Computed values

r2SCAN run on GaNiAuTi (F-43m), on the lattice of TiPdNiGa (remark: doubtful: differences from other cells or methods may come from unequal k-meshes, smearings or other settings) finished: elastic constant C11 = 203.8 GPa, elastic constant C12 = 219.9 GPa, elastic constant C44 = 73.14 GPa
PET-OMat-S (machine-learned potential) run on PtCuGaAl (F-43m) finished: elastic constant C11 = 128.3 GPa, elastic constant C12 = 151.6 GPa, elastic constant C44 = 46.71 GPa
PET-OMat-S (machine-learned potential) run on PtCu6Pb (P-6m2) finished: elastic constant C11 = 131.4 GPa, elastic constant C12 = 142.4 GPa, elastic constant C13 = 95.06 GPa, elastic constant C33 = 206.4 GPa, elastic constant C44 = 29.60 GPa
HSE06 run on Bi2Sn2Ca (P63/mmc) (remark: doubtful: the cell is unstable against strain in DFT) finished: elastic constant C11 = 48.09 GPa, elastic constant C12 = 19.62 GPa, elastic constant C13 = 15.65 GPa, elastic constant C33 = 24.68 GPa, elastic constant C44 = -6.81 GPa
PET-OMat-S (machine-learned potential) run on Y3As4 (I-43d) finished: elastic constant C11 = 55.97 GPa, elastic constant C12 = 92.80 GPa, elastic constant C44 = -173.2 GPa
SevenNet-0 (machine-learned potential) run on Zr6Ge2N (P-31m) finished: elastic constant C11 = 102.8 GPa, elastic constant C12 = 110.6 GPa, elastic constant C13 = 94.52 GPa, elastic constant C33 = 150.4 GPa, elastic constant C44 = 32.40 GPa
PBEsol run on InLiC (P63/mmc) (remark: doubtful: the cell is unstable against strain in DFT) finished: elastic constant C11 = 160.9 GPa, elastic constant C12 = 167.3 GPa, elastic constant C13 = 23.02 GPa, elastic constant C33 = 25.99 GPa, elastic constant C44 = 25.01 GPa
MACE-MPA-0 (machine-learned potential) run on RuPtF6 (P312) finished: elastic constant C11 = 65.26 GPa, elastic constant C12 = 50.13 GPa, elastic constant C13 = 43.43 GPa, elastic constant C33 = 85.45 GPa, elastic constant C44 = -175.8 GPa
MACE-MPA-0+D3(BJ) (machine-learned potential) run on Mg2NaAlSe4 (I-42m) (remark: doubtful: it relaxed to a cell whose proportions differ from the given one's by over 8%) finished: elastic constant C11 = 81.44 GPa, elastic constant C12 = 32.65 GPa, elastic constant C13 = 35.68 GPa, elastic constant C33 = 26.91 GPa, elastic constant C44 = 20.33 GPa
MACE-MPA-0 (machine-learned potential) run on InPtNiRu (F-43m) finished: elastic constant C11 = 159.1 GPa, elastic constant C12 = 189.8 GPa, elastic constant C44 = 98.35 GPa
MACE-MPA-0 (machine-learned potential) run on Ge2ZnS2Te (P-3m1) finished: elastic constant C11 = 33.46 GPa, elastic constant C12 = 111.9 GPa, elastic constant C13 = 56.05 GPa, elastic constant C33 = 103.6 GPa, elastic constant C44 = 30.78 GPa
PET-MAD-S 1.6 (machine-learned potential) run on Pb3ZnS4 (R-3m) finished: elastic constant C11 = 63.90 GPa, elastic constant C12 = 72.71 GPa, elastic constant C13 = 50.71 GPa, elastic constant C33 = 105.2 GPa, elastic constant C44 = 27.39 GPa
PET-OMAD-S+D3(BJ) (machine-learned potential) run on InNaGeS4 (I-4) finished: elastic constant C11 = 41.61 GPa, elastic constant C12 = 14.63 GPa, elastic constant C13 = 14.33 GPa, elastic constant C33 = 30.43 GPa, elastic constant C44 = 13.64 GPa
PET-OMAD-S (machine-learned potential) run on SrHgAs (P-6m2), on the lattice of SrAuAs finished: elastic constant C11 = 101.6 GPa, elastic constant C12 = 107.3 GPa, elastic constant C13 = 35.05 GPa, elastic constant C33 = 74.24 GPa, elastic constant C44 = 27.43 GPa
PET-MAD-S 1.6 (machine-learned potential) run on Cs2SiH6 (Fm-3m) finished: elastic constant C11 = 16.77 GPa, elastic constant C12 = 15.04 GPa, elastic constant C44 = -5.91 GPa
PET-MAD-S 1.6 (machine-learned potential) run on NbCsCl6 (R-3m) finished: elastic constant C11 = 16.68 GPa, elastic constant C12 = 9.24 GPa, elastic constant C13 = 5.06 GPa, elastic constant C33 = 24.88 GPa, elastic constant C44 = -0.80 GPa
PBEsol run on Pt2CuAl4 (I4/mmm), on the lattice of Co2CuAl4 (remark: doubtful) finished: elastic constant C11 = 303.6 GPa, elastic constant C12 = 156.6 GPa
PET-OMat-S (machine-learned potential) run on Ni3Mn2CoW6 (P4mm) finished: elastic constant C11 = 435.5 GPa, elastic constant C12 = 134.4 GPa, elastic constant C13 = 179.2 GPa, elastic constant C33 = 295.6 GPa, elastic constant C44 = 108.5 GPa
PET-OMat-S (machine-learned potential) run on NiIr (Pm-3m) finished: elastic constant C11 = 224.5 GPa, elastic constant C12 = 282.8 GPa, elastic constant C44 = 192.2 GPa
MACE-MPA-0 (machine-learned potential) run on Cu2Se (P-3m1) finished: elastic constant C11 = 126.1 GPa, elastic constant C12 = 67.36 GPa, elastic constant C13 = 63.09 GPa, elastic constant C33 = 95.02 GPa, elastic constant C44 = 14.98 GPa
PBEsol run on BePb3S4 (P-43m) (remark: doubtful: the cell is unstable against strain in DFT) finished: elastic constant C11 = 53.50 GPa, elastic constant C12 = 45.11 GPa, elastic constant C44 = -35.82 GPa
MACE-MPA-0 (machine-learned potential) run on Ni3Co4 (I4/mmm) finished: elastic constant C11 = 155.6 GPa, elastic constant C12 = 261.1 GPa, elastic constant C13 = 179.9 GPa, elastic constant C33 = 277.1 GPa, elastic constant C44 = 142.7 GPa
PBEsol run on ZrZnF6 (R-3) (remark: doubtful: the cell is unstable against strain in DFT) finished: elastic constant C11 = 24.33 GPa, elastic constant C12 = -32.61 GPa, elastic constant C13 = -9.69 GPa, elastic constant C33 = 35.32 GPa, elastic constant C44 = -10.48 GPa
SevenNet-0 (machine-learned potential) run on La6Co2Pt (P-31m) (remark: doubtful: it relaxed to a cell whose proportions differ from the given one's by over 8%) finished: elastic constant C11 = 36.13 GPa, elastic constant C12 = 35.75 GPa, elastic constant C13 = 27.18 GPa, elastic constant C33 = 43.69 GPa, elastic constant C44 = 5.57 GPa